| Formula | System | Method | Remark | NQCC C_Q for ²H [MHz] | Asymmetry ηQ of the quadrupole coupling tensor |
|---|---|---|---|---|---|
| a-InGaZnO4 (cooling rate 270 K/ps) | H atom (neighbours Zn at 1.66 Å (which has 4 O), In at 1.93 Å (5 O); nearest O at 2.39 and 2.48 Å) at an O vacancy holding one H (charge -1; as H on metal; the missing O was bonded to 1 In, 1 Ga and 1 Zn; nearest metals Zn at 1.6 Å, In at 2.0 Å, Ga at 2.5 Å, Zn at 3.1 Å and Zn at 3.5 Å) | r2SCAN meta-GGA | such values missed their lab check, which had only other elements; a learned potential made the glass; it may ionize in a larger cell; metals trap two of the electrons, and in HSE06 such forms are almost never as stable as charge +1; includes a lasting rearrangement of the glass | -0.039 | 0.59 |